Computed values

| crystal | symmetry | system | method | remark | result |
|---|---|---|---|---|---|
| tetragonal MgZnSe2 | P-4m2 | Ru_Mg center, chemically ordered alloy | DD-RSH-CAM | - | shortest Ru–Se bond length, q = -1 2.57 Å; Ru off-site displacement, q = -1 0.01 Å |
| orthorhombic Sb2Se3 | - | Ru_Sb center, at the 4c position, 5 × Se at ⟨d⟩ = 2.84 Å | r²SCAN+rVV10 | this charge state isn't settled | shortest Ru–Se bond length, q = -1 2.37 Å; Ru off-site displacement, q = -1 0.28 Å; shortest Ru–Se bond length, q = -2 2.47 Å; Ru off-site displacement, q = -2 0.38 Å |